{"formula": "amorphous mixed oxide of indium, gallium and zinc in the atomic proportions 5:1:6", "case": "Zn atom (neighbours O at 1.94, 1.97 and 2.07 Å; H at 1.67 Å; nearest metal Zn at 2.65 Å; 1.67 Å from the defect) at interstitial H (charge 0; as H on metal; nearest metals Zn at 1.7 Å, Zn at 1.7 Å, In at 3.0 Å, Ga at 3.3 Å and Zn at 3.7 Å)", "xc": "LAK on r²SCAN geometries", "remark": "a learned potential made the glass; the structure isn't a minimum in HSE06; this form is never the stable one in HSE06", "integrated s spin density within the atom's PAW sphere [electrons]": 0.002, "on-site p spin magnetisation within the PAW radius [electrons]": 0.019, "n_d↑ − n_d↓ in the atom's PAW sphere [electrons]": 0.056}
{"formula": "InGaZnO4 (amorphous, low density, 4.75 g/cm³)", "case": "In atom (neighbours O at 2.04, 2.06, 2.07 and 2.09 Å; nearest metal In at 3.04 Å; 2.32 Å from the defect) at an O vacancy (charge +1; the missing O was bonded to 2 In and 1 Ga; nearest metals Ga at 1.8 Å, In at 2.3 Å, In at 2.6 Å, Zn at 2.7 Å and Ga at 3.1 Å)", "xc": "r2SCAN meta-GGA", "remark": "a learned potential made the glass; this form is never the stable one in HSE06", "integrated s spin density within the atom's PAW sphere [electrons]": 0.009, "on-site p spin magnetisation within the PAW radius [electrons]": 0.007, "n_d↑ − n_d↓ in the atom's PAW sphere [electrons]": 0.005}
{"formula": "amorphous mixed oxide of indium, gallium and zinc in the atomic proportions 2:1:3", "case": "Zn atom (neighbours O at 1.90, 1.94 and 2.09 Å; H at 1.70 Å; nearest metal In at 3.04 Å; 1.7 Å from the defect) at an O vacancy holding one H (charge 0; as H on metal; the missing O was bonded to 2 In and 1 Zn; nearest metals Zn at 1.8 Å, In at 2.1 Å, In at 2.3 Å, In at 3.4 Å and Zn at 3.4 Å)", "xc": "HSE06 on r²SCAN geometries", "remark": "a learned potential made the glass; it may ionize in a larger cell; this form is never the stable one in HSE06", "integrated s spin density within the atom's PAW sphere [electrons]": 0.010, "on-site p spin magnetisation within the PAW radius [electrons]": 0.012, "n_d↑ − n_d↓ in the atom's PAW sphere [electrons]": 0.003}
{"formula": "indium gallium oxide (amorphous, 1 In per 5 Ga)", "case": "O atom (neighbours Ga at 1.82 Å (which has 3 O), In at 2.14 Å (5 O), In at 2.20 Å (5 O), Ga at 2.34 Å (5 O); 3.16 Å from the defect) at an O vacancy (charge +1; the missing O was bonded to 1 In and 2 Ga; nearest metals Ga at 1.7 Å, In at 1.9 Å, Ga at 2.3 Å, Ga at 3.2 Å and Ga at 3.4 Å)", "xc": "HSE06 on r²SCAN geometries", "remark": "a learned potential made the glass; this form is never the stable one in HSE06", "integrated s spin density within the atom's PAW sphere [electrons]": 0.004, "on-site p spin magnetisation within the PAW radius [electrons]": 0.056}
{"formula": "gallium zinc oxide (amorphous, 1 Ga per 1 Zn)", "case": "O atom (neighbours Ga at 1.91 Å (which has 4 O), Ga at 1.93 Å (4 O), Zn at 2.07 Å (4 O), Zn at 2.24 Å (4 O); 2.84 Å from the defect) at an O vacancy (charge +1; the missing O was bonded to 1 Ga and 3 Zn; nearest metals Zn at 1.6 Å, Zn at 1.7 Å, Zn at 2.4 Å, Ga at 3.1 Å and Ga at 3.3 Å)", "xc": "LAK on r²SCAN geometries", "remark": "a learned potential made the glass; this form is never the stable one in HSE06", "integrated s spin density within the atom's PAW sphere [electrons]": 0.004, "on-site p spin magnetisation within the PAW radius [electrons]": 0.032}
{"formula": "indium zinc oxide (amorphous, 2 In per 1 Zn)", "case": "In atom (neighbours O at 2.12, 2.14, 2.16 and 2.17 Å; nearest metal In at 3.04 Å; 4.9 Å from the defect) with the most spin in its sphere at an O vacancy holding one H (charge 0; as H on metal; the missing O was bonded to 4 In; nearest metals In at 2.0 Å, In at 2.2 Å, In at 2.2 Å, In at 2.7 Å and Zn at 3.6 Å)", "xc": "HSE06 on r²SCAN geometries", "remark": "a learned potential made the glass; it may ionize in a larger cell; this form is never the stable one in HSE06", "integrated s spin density within the atom's PAW sphere [electrons]": 0.080, "on-site p spin magnetisation within the PAW radius [electrons]": 0.049, "n_d↑ − n_d↓ in the atom's PAW sphere [electrons]": 0.009}
{"formula": "amorphous mixed oxide of indium, gallium and zinc in the atomic proportions 1:1:2", "case": "O atom (neighbours Zn at 1.95 Å (which has 4 O), Zn at 1.98 Å (5 O), In at 2.16 Å (6 O), Zn at 2.17 Å (5 O); H at 2.28 Å; 2.28 Å from the defect) at interstitial H (charge 0; as H on metal; nearest metals Zn at 1.7 Å, Zn at 2.3 Å, In at 2.7 Å, Ga at 2.7 Å and Zn at 3.0 Å)", "xc": "HSE06 on r²SCAN geometries", "remark": "a learned potential made the glass; this form is never the stable one in HSE06", "integrated s spin density within the atom's PAW sphere [electrons]": 0.006, "on-site p spin magnetisation within the PAW radius [electrons]": 0.153}
{"formula": "amorphous mixed oxide of indium, gallium and zinc in the atomic proportions 1:3:6", "case": "Zn atom (neighbours O at 1.91, 1.91 and 2.06 Å; nearest metal Ga at 2.88 Å; 1.98 Å from the defect) at an O vacancy (charge +1; the missing O was bonded to 1 In, 1 Ga and 2 Zn; nearest metals Ga at 1.9 Å, Zn at 2.0 Å, Zn at 2.3 Å, In at 2.8 Å and Ga at 3.5 Å)", "xc": "r2SCAN meta-GGA", "remark": "a learned potential made the glass; this form is never the stable one in HSE06", "integrated s spin density within the atom's PAW sphere [electrons]": 0.033, "on-site p spin magnetisation within the PAW radius [electrons]": 0.039, "n_d↑ − n_d↓ in the atom's PAW sphere [electrons]": 0.010}
{"formula": "amorphous mixed oxide of indium, gallium and zinc in the atomic proportions 2:1:2", "case": "In atom (neighbours O at 2.13, 2.17, 2.18, 2.18, 2.28 and 2.47 Å; nearest metal In at 3.09 Å; 4.49 Å from the defect) at an O vacancy (charge +1; the missing O was bonded to 2 In, 1 Ga and 1 Zn; nearest metals Ga at 1.8 Å, Zn at 1.9 Å, In at 2.7 Å, In at 2.7 Å and Zn at 3.3 Å)", "xc": "LAK on r²SCAN geometries", "remark": "a learned potential made the glass; this form is never the stable one in HSE06", "integrated s spin density within the atom's PAW sphere [electrons]": 0.002, "on-site p spin magnetisation within the PAW radius [electrons]": 0.001, "n_d↑ − n_d↓ in the atom's PAW sphere [electrons]": 0.001}
{"formula": "glassy Ga2O3", "case": "Ga atom (neighbours O at 1.87, 1.93 and 1.96 Å; nearest metal Ga at 3.16 Å; 1.71 Å from the defect) with the most spin in its sphere at an O vacancy (charge +1; the missing O was bonded to 3 Ga; nearest metals Ga at 1.7 Å, Ga at 2.5 Å, Ga at 2.6 Å, Ga at 3.6 Å and Ga at 3.6 Å)", "xc": "HSE06 on r²SCAN geometries", "remark": "a learned potential made the glass; this form is never the stable one in HSE06", "integrated s spin density within the atom's PAW sphere [electrons]": 0.229, "on-site p spin magnetisation within the PAW radius [electrons]": 0.126, "n_d↑ − n_d↓ in the atom's PAW sphere [electrons]": 0.004}
{"formula": "indium gallium oxide (amorphous, 1 In per 2 Ga)", "case": "In atom (neighbours O at 2.08, 2.09, 2.13, 2.20, 2.25 and 2.55 Å; nearest metal Ga at 2.98 Å; 4.0 Å from the defect) at an O vacancy (charge +1; the missing O was bonded to 1 In and 3 Ga; nearest metals Ga at 2.1 Å, In at 2.1 Å, Ga at 2.2 Å, Ga at 2.4 Å and Ga at 3.2 Å)", "xc": "LAK on r²SCAN geometries", "remark": "a learned potential made the glass; it may ionize in a larger cell; this form is never the stable one in HSE06", "integrated s spin density within the atom's PAW sphere [electrons]": 0.002, "on-site p spin magnetisation within the PAW radius [electrons]": 0.000, "n_d↑ − n_d↓ in the atom's PAW sphere [electrons]": 0.000}
{"formula": "amorphous mixed oxide of indium, gallium and zinc in the atomic proportions 1:4:1", "case": "O atom (neighbours Ga at 1.86 Å (which has 4 O), Ga at 1.92 Å (3 O), Ga at 1.92 Å (4 O); 2.67 Å from the defect) at an O vacancy (charge +1; the missing O was bonded to 1 In and 2 Ga; nearest metals In at 1.4 Å, Ga at 1.8 Å, Ga at 3.2 Å, Ga at 3.3 Å and Ga at 3.4 Å)", "xc": "r2SCAN meta-GGA", "remark": "a learned potential made the glass; this form is never the stable one in HSE06", "integrated s spin density within the atom's PAW sphere [electrons]": 0.006, "on-site p spin magnetisation within the PAW radius [electrons]": 0.055}
{"formula": "amorphous mixed oxide of indium, gallium and zinc in the atomic proportions 3:1:1", "case": "O atom (neighbours Zn at 1.95 Å (which has 4 O), Zn at 1.98 Å (3 O), Zn at 2.03 Å (4 O), Zn at 2.11 Å (4 O); 2.7 Å from the defect) at an O vacancy holding two H (charge +1; as two H on metals; the missing O was bonded to 1 In and 3 Zn; nearest metals Zn at 2.0 Å, Zn at 2.1 Å, In at 2.2 Å, Zn at 2.8 Å and Zn at 3.3 Å)", "xc": "HSE06 on r²SCAN geometries", "remark": "a learned potential made the glass; the structure isn't a minimum in HSE06; this form is never the stable one in HSE06", "integrated s spin density within the atom's PAW sphere [electrons]": 0.002, "on-site p spin magnetisation within the PAW radius [electrons]": 0.078}
{"formula": "gallium zinc oxide (amorphous, 1 Ga per 2 Zn)", "case": "Ga atom (neighbours O at 1.88, 1.89, 1.94 and 2.30 Å; H at 1.66 Å; nearest metal Zn at 2.96 Å; 1.66 Å from the defect) at an O vacancy holding one H (charge 0; as H on metal; the missing O was bonded to 2 Ga and 1 Zn; nearest metals Zn at 1.9 Å, Ga at 2.0 Å, Ga at 2.0 Å, Zn at 2.5 Å and Ga at 3.3 Å)", "xc": "LAK on r²SCAN geometries", "remark": "a learned potential made the glass; it may ionize in a larger cell; this form is never the stable one in HSE06", "integrated s spin density within the atom's PAW sphere [electrons]": 0.021, "on-site p spin magnetisation within the PAW radius [electrons]": 0.019, "n_d↑ − n_d↓ in the atom's PAW sphere [electrons]": 0.001}
{"formula": "gallium zinc oxide (amorphous, 5 Ga per 1 Zn)", "case": "Ga atom (neighbours O at 1.87, 1.91, 1.96 and 2.02 Å; H at 1.75 Å; nearest metal Ga at 2.95 Å; 1.75 Å from the defect) at an O vacancy holding one H (charge 0; as H on metal; the missing O was bonded to 3 Ga; nearest metals Ga at 1.3 Å, Ga at 1.7 Å, Ga at 2.8 Å, Ga at 3.3 Å and Ga at 3.5 Å)", "xc": "HSE06 on r²SCAN geometries", "remark": "a learned potential made the glass; this form is never the stable one in HSE06", "integrated s spin density within the atom's PAW sphere [electrons]": 0.041, "on-site p spin magnetisation within the PAW radius [electrons]": 0.042, "n_d↑ − n_d↓ in the atom's PAW sphere [electrons]": 0.011}
{"formula": "amorphous Ga-Zn oxide (Ga:Zn = 1:5)", "case": "H atom (neighbours Zn at 1.60 Å (which has 3 O), Zn at 1.70 Å (3 O); nearest O at 2.72 and 2.73 Å) at an O vacancy holding one H (charge 0; as H on metal; the missing O was bonded to 4 Zn; nearest metals Zn at 1.7 Å, Zn at 2.1 Å, Zn at 2.2 Å, Zn at 2.7 Å and Ga at 3.2 Å)", "xc": "r2SCAN meta-GGA", "remark": "a learned potential made the glass; it may ionize in a larger cell; this form is never the stable one in HSE06", "integrated s spin density within the atom's PAW sphere [electrons]": 0.015}